a collision-limit estimate on r2SCAN-D4//PBE0-D3(BJ) predicts that the gas-phase reaction Ru(iPr-amd)2(CO)2 → Ru(iPr-amd)(CO)2 + iPr-amd (iPr-amd: N,N'-diisopropylacetamidinato) (remark: not checked against measurements) has an upper bound on log10(k∞/s⁻¹) at 200 °C of -10.3, an upper bound on log10(k∞/s⁻¹) at 300 °C of -4.5 and an upper bound on log10(k∞/s⁻¹) at 400 °C of -0.3.
a collision-limit estimate on PBE0-D3(BJ) gives the gas-phase reaction GaMe2(NHtBu) → GaMe2 + NHtBu (remark: not checked against measurements) an upper bound on log10(k∞/s⁻¹) at 200 °C of -18.3, an upper bound on log10(k∞/s⁻¹) at 300 °C of -11.7 and an upper bound on log10(k∞/s⁻¹) at 400 °C of -7.0.
a collision-limit estimate on PBE0-D3(BJ) predicts that the gas-phase reaction LaPh3 → LaPh2 + Ph (remark: not checked against measurements) has an upper bound on log10(k∞/s⁻¹) at 200 °C of -15.7, an upper bound on log10(k∞/s⁻¹) at 300 °C of -9.7 and an upper bound on log10(k∞/s⁻¹) at 400 °C of -5.4.
a collision-limit estimate on ωB97M-V//PBE0-D3(BJ) predicts that the gas-phase reaction [AgEt]2 → 2 AgEt (remark: not checked against measurements) has an upper bound on log10(k∞/s⁻¹) at 200 °C of 9.0, an upper bound on log10(k∞/s⁻¹) at 300 °C of 10.5 and an upper bound on log10(k∞/s⁻¹) at 400 °C of 11.5.
a collision-limit estimate on r2SCAN-D4//PBE0-D3(BJ) gives the gas-phase reaction SnCl2(py) → SnCl2 + pyridine (py: pyridine) (remark: not checked against measurements) an upper bound on log10(k∞/s⁻¹) at 200 °C of 7.2, an upper bound on log10(k∞/s⁻¹) at 300 °C of 9.1 and an upper bound on log10(k∞/s⁻¹) at 400 °C of 10.5.
a collision-limit estimate on ωB97M(2)//PBE0-D3(BJ) gives the gas-phase reaction Ru(thd)2 → Ru(thd) + thd (thd: 2,2,6,6-tetramethyl-3,5-heptanedionato) (remark: not checked against measurements; a ground state's spin is unsure) an upper bound on log10(k∞/s⁻¹) at 200 °C of -29.0, an upper bound on log10(k∞/s⁻¹) at 300 °C of -20.1 and an upper bound on log10(k∞/s⁻¹) at 400 °C of -13.8.
a collision-limit estimate on ωB97M(2)//PBE0-D3(BJ) gives the gas-phase reaction W(iBu)Cl5 → WCl5 + iBu (remark: not checked against measurements; spin-orbit coupling is treated only roughly) an upper bound on log10(k∞/s⁻¹) at 200 °C of 8.1, an upper bound on log10(k∞/s⁻¹) at 300 °C of 10.2 and an upper bound on log10(k∞/s⁻¹) at 400 °C of 11.8.
a collision-limit estimate on ωB97M(2)//PBE0-D3(BJ) predicts that the gas-phase reaction [Zn(OEt)2]2 → 2 Zn(OEt)2 (remark: not checked against measurements) has an upper bound on log10(k∞/s⁻¹) at 200 °C of 0.4, an upper bound on log10(k∞/s⁻¹) at 300 °C of 3.7 and an upper bound on log10(k∞/s⁻¹) at 400 °C of 6.1.
a collision-limit estimate on r2SCAN-D4//PBE0-D3(BJ) gives the gas-phase reaction CoCp(CO)(NMe3) → CoCp(NMe3) + CO (remark: not checked against measurements; a ground state's spin is unsure) an upper bound on log10(k∞/s⁻¹) at 200 °C of -0.1, an upper bound on log10(k∞/s⁻¹) at 300 °C of 3.0 and an upper bound on log10(k∞/s⁻¹) at 400 °C of 5.1.
a collision-limit estimate on ωB97M-V//PBE0-D3(BJ) predicts that the gas-phase reaction Ru(C6H6)(chd) → Ru(chd) + C6H6 (chd: 1,3-cyclohexadiene) (remark: not checked against measurements; unsure, as CCSD(T) disagrees) has an upper bound on log10(k∞/s⁻¹) at 200 °C of -14.0, an upper bound on log10(k∞/s⁻¹) at 300 °C of -8.3 and an upper bound on log10(k∞/s⁻¹) at 400 °C of -4.3.
a collision-limit estimate on ωB97M(2)//PBE0-D3(BJ) gives the gas-phase reaction Li(OtBu) → Li + OtBu (remark: not checked against measurements) an upper bound on log10(k∞/s⁻¹) at 200 °C of -25.1, an upper bound on log10(k∞/s⁻¹) at 300 °C of -17.8 and an upper bound on log10(k∞/s⁻¹) at 400 °C of -12.7.
a collision-limit estimate on CCSD(T)//PBE0-D3(BJ) gives the gas-phase reaction Cu(hfac)(NH3) → Cu(hfac) + NH3 (hfac: hexafluoroacetylacetonato) (remark: not checked against measurements) an upper bound on log10(k∞/s⁻¹) at 200 °C of 1.3, an upper bound on log10(k∞/s⁻¹) at 300 °C of 4.0 and an upper bound on log10(k∞/s⁻¹) at 400 °C of 6.0.
a collision-limit estimate on r2SCAN-D4//PBE0-D3(BJ) gives the gas-phase reaction TeMe(OSiMe3) → TeMe + OSiMe3 (remark: not checked against measurements; spin-orbit coupling is treated only roughly) an upper bound on log10(k∞/s⁻¹) at 200 °C of -9.3, an upper bound on log10(k∞/s⁻¹) at 300 °C of -4.4 and an upper bound on log10(k∞/s⁻¹) at 400 °C of -1.0.
a collision-limit estimate on r2SCAN-D4//PBE0-D3(BJ) gives the gas-phase reaction WO2Et2 → WO2Et + Et (remark: not checked against measurements) an upper bound on log10(k∞/s⁻¹) at 200 °C of -12.7, an upper bound on log10(k∞/s⁻¹) at 300 °C of -7.1 and an upper bound on log10(k∞/s⁻¹) at 400 °C of -3.2.
a collision-limit estimate on r2SCAN-D4//PBE0-D3(BJ) gives the gas-phase reaction SbH2(NHMe) → SbH2 + NHMe (remark: not checked against measurements) an upper bound on log10(k∞/s⁻¹) at 200 °C of -4.5, an upper bound on log10(k∞/s⁻¹) at 300 °C of -0.6 and an upper bound on log10(k∞/s⁻¹) at 400 °C of 2.2.
a collision-limit estimate on CCSD(T)//PBE0-D3(BJ) predicts that the gas-phase reaction Rh(Me-amd)(CO)2 → Rh(Me-amd)(CO) + CO (Me-amd: N,N'-dimethylacetamidinato) (remark: not checked against measurements) has an upper bound on log10(k∞/s⁻¹) at 200 °C of -5.5, an upper bound on log10(k∞/s⁻¹) at 300 °C of -1.4 and an upper bound on log10(k∞/s⁻¹) at 400 °C of 1.5.